DFT results

Compound, Space group, Theory, Result
Ti2CaSrO6, "Cmcm, No. 63", r2SCAN, magnitude of the Ca quadrupole coupling constant 3.06 MHz; highest-frequency Ca NQR line 0.634 MHz; principal EFG component Vzz at the Ti site -0.96 ×10²¹ V/m²; asymmetry parameter η of the Ti EFG tensor 0.43; magnitude of the Ti quadrupole coupling constant 5.75 MHz; highest-frequency Ti NQR line 1.21 MHz
In3GaSn2, Cmmm, r2SCAN, formation energy from the elements 0.11 eV/atom
AgYBaTe3, "Cmcm, No. 63", r2SCAN+rVV10, mean Bader charge on silver atoms -0.01 e; mean Bader charge on barium atoms 1.42 e; mean Bader charge on yttrium atoms 1.87 e; mean Bader charge on tellurium atoms -1.10 e
Al8Ag3Ba3, "Immm, No. 71", r2SCAN, plasma frequency ωp 2.90 eV; root-mean-square Fermi velocity 5.07 ×10⁵ m/s; bulk resistivity × electron mean free path 31.2 ×10⁻¹⁶ Ω m²; minimum unscreened plasma frequency 2.83 eV; plasma frequency along the direction where it is highest 3.02 eV; ρ × λ (best axis) 27.8 ×10⁻¹⁶ Ω m²
LaBaF5, "C2/c, No. 15", r2SCAN, DOS effective mass md* of the conduction band 34 m_0; NC (300 K) 4.9e+21 per cm³; splitting between the lowest and second-lowest conduction bands 0.00 eV; hole effective mass mh* 5.2 m_0; hole DOS mass mdh 5.3 m_0; effective density of states in the valence band at 300 K 3e+20 per cm³
Ga2Au7Sr2, "C2/m, No. 12", r2SCAN, principal EFG component Vzz at the Sr site 7.03 ×10²¹ V/m²; asymmetry parameter η of the Sr EFG tensor 0.25; magnitude of the Sr quadrupole coupling constant 51.9 MHz; highest-frequency Sr NQR line 8.60 MHz; principal EFG component Vzz at the Ga site 7.07 ×10²¹ V/m²; asymmetry parameter η of the Ga EFG tensor 0.41
C7H8N2OS, P21/c, r2SCAN+rVV10, E_hull 228 meV per atom; cohesive energy 4.76 eV/atom; theoretical density 1.51 g/cm^3
SnNa2Se3, "P21/c, No. 14", r2SCAN+rVV10, average volume per atom 27.3 Å3/atom
Ru2CaAs2, "I4/mmm, No. 139", r2SCAN, per-atom electron population of the occupied Ru(4d) states 7.6; barycentre of the filled part of the Ru 4d band referenced to the Fermi energy -2.66 eV; per-atom electron population of the occupied As(4s) states 1.6; barycentre of the filled part of the As 4s band referenced to the Fermi energy -12.26 eV; per-atom electron population of the occupied As(4p) states 3.6; barycentre of the filled part of the As 4p band referenced to the Fermi energy -4.73 eV
SrB2O4, "P21/c, No. 14", r2SCAN, r²SCAN bandgap excluding SOC 6.97 eV
In3HgBr3, "R-3, No. 148", r2SCAN+rVV10, shortest In–Br bond length 3.00 Å; shortest Hg–In bond length 3.17 Å
NiPdAs, Pnma, r2SCAN, DOS(EF) 0.57 per eV per atom